Compound, Symmetry, Case, Functional, Remark, Result
the aqueous cleavage of the Ge-Si bond of Ge(SiH3)(OH)2-SiH3 (a cluster model of SiGe) by HCl, -, "3 further explicit waters, etchant at 1 mol/L, its parts already together, direct path with no adduct", LC-ωPBE-D3(BJ)/SMD//B3LYP-D4, this method missed its lab check; the change with temperature is unreliable; ωB97M-V's barriers for Ge and SiGe are far above those from measured etch rates, per-bond log10 TST rate (rate in s⁻¹) for 1 M preassociated etchant at T = 80 °C -11.4
pristine Ru(0001), -, "O atom (in MoO2; bonded to Mo) of the adsorbed product of the step MoO2Cl* → MoO2* + Cl* (earlier: MoO2Cl2 dissociates at its bond to Cl), surface coverage 0.99 nm⁻²", PBEsol ΔSCF on r2SCAN+rVV10 geometries, not checked against measurements; the product may have lower forms, O 1s CLS vs. Mo-bonded O in gas-phase MoO₂Cl₂ (WF of the adsorbate-free surface added) -4.18 eV
hcp Ru(0001) / 7 atomic planes of Ta-terminated rock-salt TaN(111) / 3 atomic planes of hcp Ru(0001) / fcc Cu(111) junction, -, "listed from the bottom up, matched at 12:9:12:13 surface cells, strained by up to 1.4%, each crystal's close-packed rows turned from the last one's by 30° then 30° then 16°", PBEsol + Landauer transport, the same calculation in r2SCAN missed its lab check on sharp joins of pure metals; an idealized interface; a lower structure may exist, specific resistance 2.06 fΩ m²; mean electron reflectance for upward incidence from the lower Ru 79.2 %; average reflection probability R for electrons incident from the upper Cu side 67.8 %; conductance per area from the Landauer formula 0.3568 ×10¹⁵ S/m²
C vacancy near the interface of SiO2 on 4H-SiC(11-20), -, "on the 4H-SiC side, 2.2 Å from interface 2, site with 4 Si nearest neighbors", HSE06, one site in one model; the defect moves or rebonds away from this site, "net spin magnetic moment in charge state +2 0.00 Bohr magnetons; d(Si–Si), shortest across the vacancy in the +2 charge state 3.12 Å"
bare Co(0001), -, "surface Co atom (bonded to 9 Co, and to W of the adsorbate; 0.1 Å above the adsorbate-free surface's top heavy atom) beside reacted W(CO)6 (split into C5O5W (on Co) and CO (on Co)), coverage 1.19 per nm²", r2SCAN+rVV10, other products may be lower, minimum Co–Co bond length 2.43 Å; upper end of the Co–Co bond-length range 2.50 Å; Co–W bond length to the adsorbate 2.90 Å
orthorhombic Ge₅La₂Ru₃, Ibam, "r²SCAN geometry, c < a < b setting", HSE06, -, vF (Fermi-surface average) 4.65 ×10⁵ m/s
[AuCl(H₂O)] = [AuCl(OH)]⁻ + H⁺ in aqueous solution, -, -, ωB97M-V/C-PCM//B3LYP-D4 with no outer waters and a literature proton hydration energy, the same calculation in ωB97M-V/SMD missed its lab check, ionisation constant pKa at 25 °C 5.0
an isolated pair of neutral F and Ti atoms, -, lowest electronic state found, scalar-relativistic r2SCAN, -, E(next) − E(lowest) for the electron configurations found at R = 1.1 Å 0.01 eV; E(next) − E(lowest) for the electron configurations found at R = 1.2 Å 0.07 eV; E(next) − E(lowest) for the electron configurations found at R = 1.3 Å 0.01 eV; E(next) − E(lowest) for the electron configurations found at R = 1.4 Å 0.10 eV; E(next) − E(lowest) for the electron configurations found at R = 1.5 Å 0.22 eV
Ge (Fd-3m) with Ga on 1.56% of the Ge sites (6.8×10²⁰ cm⁻³), -, "periodic array of neutral dopants, at the undoped r2SCAN lattice, no spin-orbit coupling, conduction band edge taken at L", TASK on r2SCAN geometries, not checked against measurements, "relative band velocity at EF (doped/undoped, with the dopant-array band-folding correction) 1; fraction of spectral weight remaining in the unfolded band at the Fermi surface (FS) 96 %; Ga character of the band at the Fermi surface 2.8 %; projected weight of the undoped band on the atom to be replaced, at the Fermi surface 1.6 %"
reduced-density amorphous SiO₂, -, "one CO molecule, most favorable site in one cell, center to nearest glass atom 3.31 Å before insertion, shortest contact after insertion 3.21 Å for C–O", r2SCAN+rVV10, not checked against measurements; the glass is a bond-switching model, "insertion energy (from the gas phase, negative when bound) -0.32 eV; change in zero-point energy on dissolution 0.02 eV"
bare alpha-Al₂O₃ (0001), -, "C atom (in CH3Al; bonded to 3 H and Al) of reacted AlMe3 (split into CH3Al (on O) and 2 × CH3 (on Al)), surface coverage 0.73 nm⁻²", r2SCAN ΔSCF on r2SCAN+rVV10 geometries, not checked against measurements; other products may be lower, "C 1s BE shift from the vapor-phase AlMe3 value for C with bonds to 3 H and Al -1.31 eV; C 1s BE shift (initial-state only, vs. C bound to 3 H and Al in Me3Al gas) -0.40 eV; final-state (screening) part of the C 1s shift (relative to C bonded to 3 H and Al in gaseous AlMe3) -0.91 eV"
formation of SiH₂* and iPr-amd* from SiH₂N(C(CH₃)(NCH(CH₃)₂))(CH(CH₃)₂)* on the CoSi₂(110) surface terminated by Co and Si atoms, -, "iPr-amd: N,N'-diisopropylacetamidinate", RPBE//rev-vdW-DF2, "the barrier may be too low, as DFT didn't follow the whole path", reaction barrier measured from the adsorbed reactant 0.50 eV
amorphous In-Ga-Zn-O (In:Ga:Zn = 2:1:1), -, "O atom (of a hydroxyl; neighbours In at 2.15 Å (which has 5 O), In at 2.25 Å (5 O), In at 2.35 Å (4 O); H at 0.981 Å; 0.98 Å from the defect) at interstitial H (charge -1; as a hydroxyl; nearest metals In at 2.5 Å, In at 2.7 Å, Zn at 2.7 Å, In at 2.8 Å and Ga at 3.0 Å)", r²SCAN, "not checked against measurements; a learned potential made the glass; metals trap two of the electrons, and in HSE06 such forms are almost never as stable as charge +1; includes a lasting rearrangement of the glass; without the cell's charged background, about 0.2 eV higher per unit of positive charge; with the core hole its sign may differ", initial-state ΔBE(O 1s) vs. the O mean in the defect-free film 1.10 eV; initial-state O 1s core-level binding energy shift relative to the same atom in the defect-free structure 1.08 eV
bare W(110), -, "ordered monolayer of the carboxylic acid C19H38O2 (R-COOH → RCOO* + ½ H2, R = octadecyl), 3.54 molecules per nm², 1 per cell", rev-vdW-DF2, "this kind of calculation missed its lab check; such changes were mostly too negative; a carboxylate has bent over, and binds through its carbon too", work function change upon coating -1.10 eV
amorphous HfO2 and amorphous SiO2 between TiN(001) electrodes with 1.7 more O per nm², -, added Ti atom (bonded to 5 O at 1.92 to 2.14 Å and 1 N at 2.00 Å; 2.1 Å into the amorphous HfO2 from the electrode's outer plane) at Ti on Hf's site (2.1 Å into the amorphous HfO2 from the electrode's outer plane) in a stack, PBEsol ΔSCF on r2SCAN geometries, "atoms' shifts narrowly missed their lab check; one small model of the interface; includes a wider rearrangement of the stack; a final state screened by an electron from the metal, up to 1 eV under the poorly screened one", "XPS binding energy of Ti 2p3/2 with respect to the Fermi level, calibrated to a single experimental line 456.32 eV; ΔBE of Ti 2p (reference: mean line inside the electrode, defect absent) 0.75 eV; initial-state term of the Ti 2p XPS chemical shift, measured from the mean peak position within the electrode of the model without the defect 1.06 eV; final-state contribution to the Ti 2p core-level shift relative to the mean line inside the electrode without the defect -0.31 eV"
amorphous HfO₂ with 6.7 OH/nm², -, "reaction HfCl4 → HfCl3* + Cl* at a full inhibitor layer of aniline (bound by aniline + OH* → C6H6N* + H2O; 4.2 per nm²), 1.19 nm² supercell, gas pressure 10 Pa", transition-state theory on r2SCAN+rVV10, not checked against measurements; an unconfirmed saddle; one patch of a glass that a learned potential made; other bonds change too; with estimated vibrations, "log10 of the forward prefactor in s⁻¹ at 250 °C, with the adsorbed state as the initial state 13.5; log10(k/s⁻¹) from the adsorbed state at 250 °C -6.5"